| compound | space group | system | functional | remark | result |
|---|---|---|---|---|---|
| Ta2SiP3 | P-4m2 | on the lattice of Hf2SiP3 | rev-vdW-DF2 | - | density of states within about 0.2 eV of the Fermi level 0.270 states/eV per atom |
| NbPt2 | Immm, no. 71 | [100]–[001] shear strain: +4.5% | PBEsol | without LO-TO splitting | highest zone-center phonon 200 cm⁻¹ |
| Rb2AuBr3Cl | Amm2, no. 38 | - | PBEsol | without LO-TO splitting | highest zone-center phonon 239 cm⁻¹ |
| CoBi | P63/mmc | - | PET-OMAD-S (machine-learned potential) | without LO-TO splitting | highest zone-center phonon 223 cm⁻¹ |